With transition-state theory on ωB97M-V//r2SCAN+rVV10, we obtain for the reaction O-H* + Hf(NMe2)4 → O-Hf(NMe2)3* + HNMe2 (Hf(NMe2)4 = tetrakis(dimethylamido)hafnium) at a full inhibitor layer of aniline (bound by aniline → C6H6N* + H*; 1.4 per nm²) on dried amorphous SiO2, with strained, exposed Si and 1.4 free OH per nm² (1.45 nm² cell, gas at 10 Pa) (remark: not checked against measurements; from a constrained structure, not a true saddle; one patch of a glass that a learned potential made; the slab has a lower form; with estimated vibrations) a log10(r_net / s⁻¹) per site at 150 °C, competing reactions neglected of 1.5, a log10(r_net / s⁻¹) per site at 250 °C, competing reactions neglected of 3.5 and a log10(r_net / s⁻¹) per site at 350 °C, competing reactions neglected of 3.0.
With transition-state theory on ωB97M-V//r2SCAN+rVV10, we obtain for the reaction Ru(tmm)(CO)3 → Ru(tmm)(CO)2* + CO (Ru(tmm)(CO)3 = tricarbonyl(trimethylenemethane)ruthenium) on β-Si3N4(0001) surface terminated with 6.0 Si-H and 6.0 NH groups per nm² (1.50 nm² cell, gas at 10 Pa) (remark: r2SCAN+rVV10 missed its lab check on sticking probabilities; from a constrained structure, not a true saddle; with estimated vibrations) an Arrhenius activation energy of the surface reaction starting from the adsorbed state at 250 °C of 1.34 eV, a log10 of the rate constant from the adsorbed state in s⁻¹ at 250 °C of -1.6 and a log10 of the reaction probability per impingement at T = 250 °C of -13.9.
Calculations on the reaction [C2H5O]* + Ru(chd)(CO)3 → [C2H5O]Ru(chd)(CO)2* + CO (Ru(chd)(CO)3 = tricarbonyl(1,3-cyclohexadiene)ruthenium) at a full inhibitor layer of ethanol (bound by EtOH → C2H5O* + ½ H2; 6.7 per nm²), less one molecule per cell, on bare (100) face of TiN (1.78 nm² cell, gas at 10 Pa) with transition-state theory on optB88-vdW//r2SCAN+rVV10 (remark: not checked against measurements; from a constrained structure, not a true saddle; the final products' energy is unknown; with estimated vibrations) yield a log10(r_net / s⁻¹) per site at 150 °C, competing reactions neglected of -38.0, a log10(r_net / s⁻¹) per site at 250 °C, competing reactions neglected of -31.3 and a log10(r_net / s⁻¹) per site at 350 °C, competing reactions neglected of -26.7.
With transition-state theory on optB88-vdW//r2SCAN+rVV10, we obtain for tetrakis(dimethylamido)hafnium adsorbed on a full inhibitor layer of phenol (bound by phenol → C6H5O* + ½ H2; 2.5 per nm²) on clean Ru(0001) (1.57 nm² cell, gas at 10 Pa) (remark: not checked against measurements; with estimated vibrations) a log10 of the equilibrium fractional coverage by the intact molecule at 250 °C, ignoring reactions of -6.2.
With transition-state theory on r2SCAN+rVV10, we obtain for the reaction Ru(tmm)(CO)3 → Ru(CO)3* + tmm* (Ru(tmm)(CO)3 = tricarbonyl(trimethylenemethane)ruthenium) on clean Cu(110) (1.08 nm² cell, gas at 10 Pa) (remark: this method missed its lab check on sticking probabilities; a higher saddle may lie on the way; crowded by its periodic images; the adsorbed molecule has a nearly broken bond) an Arrhenius activation energy of the surface reaction starting from the adsorbed state at 250 °C of 0.39 eV, a log10 of the prefactor of the reaction from the adsorbed state in s⁻¹ at 250 °C of 13.7, a log10 of the rate constant from the adsorbed state in s⁻¹ at 250 °C of 10.0 and a log₁₀ of the forward reaction rate per surface site (s⁻¹) at 250 °C, back reaction ignored of 4.2.
Calculations on HfCl4 adsorbed on a full inhibitor layer of butylsilane (bound by SiH3(nBu) → SiC4H11* + ½ H2; 4.7 per nm²), less one molecule per cell, on bare W(110) (1.48 nm² cell) with transition-state theory on rev-vdW-DF2//r2SCAN+rVV10 (remark: not checked against measurements; the reference layer relaxed to a lower form; with estimated vibrations) yield an Arrhenius activation energy of molecular desorption at 250 °C of 0.45 eV, a log10 of the molecular desorption rate constant in s⁻¹ at 150 °C of 11.1, a log10 of the molecular desorption rate constant in s⁻¹ at 250 °C of 12.1 and a log10 of the molecular desorption rate constant in s⁻¹ at 350 °C of 12.8.
Calculations on the reaction C6H15OSi* + H2O → C6H16OSi + OH* at a full inhibitor layer of butyl(dimethylamino)dimethylsilane (bound by SiMe2(nBu)(NMe2) + H* → SiC6H15* + C2H7N; 2.5 per nm²) on amorphous HfO2 with 6.7 OH/nm² (1.19 nm² cell) with ωB97M-V//r2SCAN+rVV10 (remark: r2SCAN+rVV10 missed its lab check on layers' densities and losses; crowded by its periodic images; one patch of a glass that a learned potential made) yield an energy barrier with respect to the adsorbed state of 0.80 eV and a TS energy relative to separated reactants of -0.25 eV.
With transition-state theory on r2SCAN+rVV10, we obtain for the reaction Si-H* + HfCp(NMe2)3 → Si-Hf(C5H5)(NMe2)2* + HNMe2 (HfCp(NMe2)3 = (cyclopentadienyl)tris(dimethylamido)hafnium) on 4H-SiC(0001), with one H on each top Si atom (0.98 nm² cell, gas at 10 Pa) (remark: this method missed its lab check on sticking probabilities; from a constrained structure, not a true saddle; on the hexagonally stacked one of this polytype's two terraces; with estimated vibrations) a log10(r_net / s⁻¹) per site at 150 °C, competing reactions neglected of -20.1, a log10(r_net / s⁻¹) per site at 250 °C, competing reactions neglected of -17.1, a log10(r_net / s⁻¹) per site at 350 °C, competing reactions neglected of -15.0 and a log10(r_net / s⁻¹) per site at 450 °C, competing reactions neglected of -13.5.
Calculations on the reaction MoO2(acac)* + H2 → (MoO2(acac)·H2)* (with its H-H bond parted) on amorphous WO3 with 4.1 OH per nm² (a model of tungsten's native oxide), carrying the product of MoO2(acac)2 → MoO2(acac)* + acac* (1.46 nm² cell) with r2SCAN+rVV10 (remark: not checked against measurements; one patch of a glass that a learned potential made; other bonds change too; the path was followed in a higher electronic state; the precursor's own reaction is doubtful) yield a reaction energy from the separated reactants to the adsorbed products of -0.46 eV.
Calculations on the reaction [C2H3O2]* + HfCl4 → Cl* + [C2H3O2]HfCl3* at a full inhibitor layer of acetic acid (bound by AcOH + OH* → C2H3O2* + H2O; 4.5 per nm²), less one molecule per cell, on m-ZrO2(-111) hydroxylated with 4.5 bridging OH nm⁻² (1.33 nm² cell, gas at 10 Pa) with transition-state theory on ωB97M-V//r2SCAN+rVV10 (remark: not checked against measurements; a higher saddle may lie on the way; an unconfirmed saddle; in the adsorbed product the ligand only bridges to the surface; with estimated vibrations) yield a common logarithm of the rate coefficient for the reverse process (per second) at 250 °C of 7.7.
With rev-vdW-DF2//r2SCAN+rVV10, we obtain for the reaction Ge-H* + B2H6 → Ge-B2H5* + H2 on Si0.5Ge0.5(100)-(2×1), with one H on each dimer atom (1.22 nm² cell) (remark: not checked against measurements; one random arrangement of the alloy; other bonds change too) a reaction energy from the separated reactants to the adsorbed products of -0.09 eV, a ΔE, separated reactants → separated products of -0.04 eV and a reaction energy for desorption of the gaseous product of 0.05 eV.
With transition-state theory on r2SCAN+rVV10, we obtain for the reaction [C2H5O]* + MoCl5 → Cl* + [C2H5O]MoCl4 at a full inhibitor layer of ethanol (bound by EtOH + OH* → C2H5O* + H2O; 4.7 per nm²) on amorphous Ta2O5 with 4.7 OH/nm² (1.27 nm² cell, gas at 10 Pa) (remark: not checked against measurements; in the adsorbed product the ligand only bridges to the surface; one patch of a glass that a learned potential made; the slab has a lower form; with estimated vibrations) a base-10 logarithm of the Arrhenius A factor for release of the gaseous product from the surface, in s⁻¹, at 400 °C of 18.9.
With transition-state theory on rev-vdW-DF2//r2SCAN+rVV10, we obtain for MoO2Cl2 adsorbed on a full inhibitor layer of (dimethylamino)trimethylsilane (bound by SiMe3(NMe2) → SiC3H9* + C2H6N*; 1.1 per nm²) on O-precovered Mo(110) (θ = 0.5 ML, threefold hollows, 2×1 structure) (1.82 nm² cell, gas at 10 Pa) (remark: not checked against measurements; the inhibitors move aside, over an unknown barrier; with estimated vibrations) a log10 of the equilibrium fractional coverage by the intact molecule at 400 °C, ignoring reactions of 0.0.
With transition-state theory on r2SCAN+rVV10, we obtain for the reaction Ru(tmm)(CO)3 → Ru(tmm)(CO)2* + CO (Ru(tmm)(CO)3 = tricarbonyl(trimethylenemethane)ruthenium) at a full inhibitor layer of butanethiol (bound by BuSH + OH* → C4H9S* + H2O; 4.1 per nm²), less one molecule per cell, on amorphous MoO3 surface bearing 4.1 OH groups per square nanometer, a model of the native oxide on Mo metal (1.46 nm² cell, gas at 10 Pa) (remark: not checked against measurements; from a constrained structure, not a true saddle; one patch of a glass that a learned potential made; with estimated vibrations) a log10(r_net / s⁻¹) per site at 150 °C, competing reactions neglected of -16.8, a log10(r_net / s⁻¹) per site at 250 °C, competing reactions neglected of -13.5 and a log10(r_net / s⁻¹) per site at 350 °C, competing reactions neglected of -11.2.
With transition-state theory on r2SCAN+rVV10, we obtain for H2 adsorbed on amorphous Al2O3 with 7.2 OH per nm², carrying the product of O-H* + Ru(acac)2(CO)2 → O-Ru(acac)(CO)2* + Hacac (2.22 nm² cell) (remark: not checked against measurements; one patch of a glass that a learned potential made; the slab has a lower form) an Arrhenius activation energy of molecular desorption at 250 °C of 0.66 eV, a log10 of the pre-exponential factor for molecular desorption in s⁻¹ at 250 °C of 15.4, a log10 of the molecular desorption rate constant in s⁻¹ at 150 °C of 7.5, a log10 of the molecular desorption rate constant in s⁻¹ at 250 °C of 9.0, a log10 of the molecular desorption rate constant in s⁻¹ at 350 °C of 10.1 and a log10 of the molecular desorption rate constant in s⁻¹ at 450 °C of 10.8.
With r2SCAN+rVV10, we obtain for the reaction Ru(C5H5)Et(CO)* + H2 → RuHEt(CO)* + CpH on AlN(0001), with NH2 on three in four of the top Al atoms and NH3 on the rest, carrying the product of RuCpEt(CO)2 → Ru(C5H5)Et(CO)* + CO (1.00 nm² cell) (remark: the polar slab has an unscreened field; the precursor's own reaction is doubtful) a d_Ru-H (new bond, product state) of 1.59 Å.
Calculations on the reaction O-H* + HfCp(NMe2)3 → O-Hf(NMe2)3* + CpH (HfCp(NMe2)3 = (cyclopentadienyl)tris(dimethylamido)hafnium) on hydroxylated hexagonal La2O3(0001), with 10.0 OH per nm² (1.20 nm² cell) with ωB97M-V//r2SCAN+rVV10 (remark: r2SCAN+rVV10 missed its lab check on barriers; a lower path may exist; includes a rearrangement of the surface; other bonds change too; the slab has a lower form; the surface has many forms, and lower ones may exist) yield an energy barrier with respect to the adsorbed state of 0.69 eV.
Calculations on the reaction HfCp(OMe)3 → Hf(C5H5)(OMe)2* + OMe* (HfCp(OMe)3 = (cyclopentadienyl)trimethoxohafnium) on bare C54 TiSi2(001) surface (1.57 nm² cell) with optB88-vdW//r2SCAN+rVV10 (remark: r2SCAN+rVV10 missed its lab check on barriers; other bonds change too; the slab has a lower form) yield an energy barrier with respect to the adsorbed state of 0.43 eV and a TS energy relative to separated reactants of -2.97 eV.
With transition-state theory on HSE06-D3(BJ)//r2SCAN+rVV10, we obtain for HfCl4 adsorbed on a full inhibitor layer of trimethoxy(propyl)silane (bound by Si(nPr)(OMe)3 + H* → SiC5H13O2* + CH4O; 2.0 per nm²) on amorphous TiO2 with 4.1 OH/nm² (1.46 nm² cell, gas at 10 Pa) (remark: not checked against measurements; it binds more strongly between the inhibitors; one patch of a glass that a learned potential made; with estimated vibrations) a log10 of the equilibrium fractional coverage by the intact molecule at 250 °C, ignoring reactions of -0.1.
With transition-state theory on optB88-vdW//r2SCAN+rVV10, we obtain for the reaction Hf(NMe2)4 → C8H23HfN4* + H* (by C-H scission; Hf(NMe2)4 = tetrakis(dimethylamido)hafnium) at a full inhibitor layer of acetic acid (bound by AcOH → C2H3O2* + ½ H2; 7.2 per nm²), less one molecule per cell, on bare Pt(111) (1.67 nm² cell, gas at 10 Pa) (remark: not checked against measurements; a product has no bond to the surface, and might desorb; assumes that the H is carried off; from a constrained structure, not a true saddle; with estimated vibrations) a log10(r_net / s⁻¹) per site at 150 °C, competing reactions neglected of -6.4, a log10(r_net / s⁻¹) per site at 250 °C, competing reactions neglected of -6.2 and a log10(r_net / s⁻¹) per site at 350 °C, competing reactions neglected of -6.2.
Calculations on the reaction MoCl5 → MoCl4(Cl)* + Cl* (in which the surface's Si-Cl bond parts, with what it took from the surface in brackets) on Si(100)-2×1:Cl, with a single Cl on every dimer atom (1.18 nm² cell) with r2SCAN+rVV10 yield a dTS(Cl–Si) of the bond formed in the reaction of 2.64 Å, a dTS(Si–Cl) of the bond cleaved in the reaction of 2.25 Å, a lower bound on the saddle-point imaginary frequency of 85 1/cm and a ZPE correction to the transition-state energy, relative to the separated reactants of 0.01 eV.
With transition-state theory on r2SCAN+rVV10, we obtain for the reaction C4H12NOSi* + H* → C4H13NOSi at a full inhibitor layer of bis(dimethylamino)dimethylsilane (bound by SiMe2(NMe2)2 + H* → SiC4H12N* + C2H7N; 2.8 per nm²) on wurtzite CoO(0001) with 5.7 bridging OH per nm² (a model of native cobalt oxide) (1.40 nm² cell) (remark: this method missed its lab check on layers' densities and losses) a −kB d ln k_des/d(1/T) of the gaseous product at 250 °C of 1.06 eV, a base-10 logarithm of the Arrhenius A factor for release of the gaseous product from the surface, in s⁻¹, at 250 °C of 19.3 and a log10(k_des/s⁻¹) of the gaseous product at 250 °C of 9.1.
With transition-state theory on rev-vdW-DF2//r2SCAN+rVV10, we obtain for the reaction MoO2Cl2 → MoO2Cl* + Cl* at a full inhibitor layer of aniline (bound by aniline → C6H6N* + ½ H2; 3.0 per nm²) on bare Rh(111) (0.99 nm² cell, gas at 10 Pa) (remark: not checked against measurements; its electronic state is in doubt; r2SCAN+rVV10's magnetism here may be an artefact; the product can fall back, so it assumes a further step that takes 1 s; with estimated vibrations) a log10(r_net / s⁻¹) per site at 250 °C, competing reactions neglected of -6.0, a log10(r_net / s⁻¹) per site at 400 °C, competing reactions neglected of -7.6 and a log10(r_net / s⁻¹) per site at 550 °C, competing reactions neglected of -8.6.
Calculations on the initial uptake of MoO2Cl2 with no inhibitor on clean Cu(110) compared with amorphous HfO2 with an OH density of 6.7 nm⁻² (precursor at 10 Pa) with transition-state theory on optB88-vdW//r2SCAN+rVV10 (no better than guessing on published processes) (remark: r2SCAN+rVV10 missed its lab check on sticking probabilities; first steps on ideal surfaces, not a film's selectivity; one patch of a glass that a learned potential made; the limits are for a further step that takes 1 s or no time; this approach missed its lab check on selectivity; uptake on Cu(110) may be too high) yield a lower bound on the orders of magnitude by which uptake is faster on Cu(110) than on HfO2 at 400 °C of -1.7, a lower bound on the orders of magnitude by which uptake is faster on Cu(110) than on HfO2 at 550 °C of -4.5, an upper bound on log10 of the uptake-rate ratio, Cu(110) to HfO2, at 400 °C of 0.0 and an upper bound on log10 of the uptake-rate ratio, Cu(110) to HfO2, at 550 °C of 0.1.
Calculations on (benzene)(1,3-cyclohexadiene)ruthenium adsorbed on distorted cubic TaN(100), bare (1.54 nm² cell) with transition-state theory on optB88-vdW//r2SCAN+rVV10 (remark: not checked against measurements; a structure isn't fully relaxed; crowded by its periodic images; its electronic state is in doubt; the adsorbed molecule has a nearly broken bond; the ideal slab's distortion is peculiar to this cell) yield an Arrhenius activation energy of molecular desorption at 250 °C of 2.97 eV, a log10 of the molecular desorption rate constant in s⁻¹ at 150 °C of -15.4, a log10 of the molecular desorption rate constant in s⁻¹ at 250 °C of -8.6, a log10 of the molecular desorption rate constant in s⁻¹ at 350 °C of -4.0 and a log10 of the molecular desorption rate constant in s⁻¹ at 450 °C of -0.7.